copper oxide Cu$_4$O$_3$ in I4$_1$/amd, tetragonal by r²SCAN => shear modulus 23 GPa, Young's modulus 66 GPa
NaCl-type PaC by r²SCAN => shear modulus 85 GPa, Young's modulus 220 GPa
orthorhombic Dy-Ni-Al compound DyNi4Al in Cmmm by r²SCAN => atomic volume 13.7 Å^3/atom
Y2ScN3 in P-3m1, neutral N vacancy by r2SCAN with the RPA's correction => RPA-corrected nitrogen vacancy formation energy 2.80 eV
calcium nickel scandium selenide Ca$_7$NiSc$_{16}$Se$_{32}$ in C2/m, monoclinic by HSEsol => calculated energy gap 1.30 eV
Ag8In7TcTe8Se8 in C2, (10-1) surface by r2SCAN+rVV10 => surface formation energy 0.50 J m⁻²
zirconium vanadium carbide Zr$_{12}$V$_{12}$C$_{17}$ in C2/m, monoclinic, without spin polarization by r²SCAN => atomic volume 12.7 Å^3/atom
Be$_2$Sn$_2$AsP$_3$ in C2, monoclinic, point defect Si$_{\mathrm{P}}$ by the study of a defect (r2SCAN, against HSE06's band edges) => defect formation energy E$_f$ (E$_F$ at midgap, most favorable chemical potentials) 1.78 eV
BaPb2Cl6 in P-31m by r2SCAN+rVV10 => atomic volume 34.0 Å^3/atom
CeRh3B2 in P6/mmm, (30-31) surface by r²SCAN => surface formation energy 1.92 J m⁻²
RbInO in C2/m by r2SCAN+rVV10 => shear modulus 16 GPa, Young's modulus 41 GPa
CdGa$_4$Sb$_4$S in R3m, rhombohedral, point defect Mg$_{\mathrm{i}}$ by the study of a defect (r2SCAN+rVV10, against HSE06's band edges) => defect formation energy E$_f$ (E$_F$ at midgap, most favorable chemical potentials) 2.68 eV, formation energy of the interstitial with the Fermi level at midgap, referenced to the pure element 0.85 eV
FeCo5Ga4 in P4/mmm by r²SCAN => equilibrium crystal shape (ECS) elongation 1.04, flatness of the equilibrium crystal habit 1, Wulff-shape surface energy Σγ_hkl A$_{hkl}$/ΣA_hkl 1.84 J m⁻², E$_{form}$ (5 nm NP) -0.025 eV/atom, sphericity Ψ of the equilibrium particle shape 0.92
intermetallic YPd$_3$Al$_2$ in P6$_3$/mmc, hexagonal by r2SCAN+rVV10 => net spin moment 0.00 Bohr magnetons per atom
thallium barium copper oxide TlBa$_{16}$Cu$_{31}$O$_{32}$ in C2/m, monoclinic, (10$\bar{1}$) surface plane by r²SCAN (remark: may be polar) => surface formation energy 0.64 J m⁻²
tantalum niobium sulfide Ta$_2$NbS$_6$ in P$\bar{3}$1m, trigonal by r2SCAN+D4 => shear modulus 30 GPa, Young's modulus 73 GPa